{"compound": "non-polar Pbcn phase of HfO2 with 3.12% of the cations replaced by Si and 3.12% by Ce", "system": "σ = 0, single SQS configuration, Hf30SiCeO64", "method": "HSE06 on r²SCAN+rVV10 geometries", "remark": "not checked against measurements", "computed energy band gap (counting any defect levels) [eV]": 4.2}
{"compound": "aqueous HF + H3O⁺ attack breaking the Si-O bond of Si(C6H5)(OH)2-OSiH3 (cluster model of a low-k dielectric film or a silane monolayer)", "system": "with 3 extra water molecules treated explicitly, 1 mol L⁻¹ preassembled etchant, via an associative pathway", "method": "LC-ωPBE-D3(BJ)/SMD//B3LYP-D4", "remark": "this method missed its lab check; in ωB97M-V/SMD it lies below a neighboring minimum, so is no barrier from that side", "fourth transition-state free energy with respect to infinitely separated reactants (silicon–oxygen bond cleavage, 25 °C) [kJ/mol]": 42.8}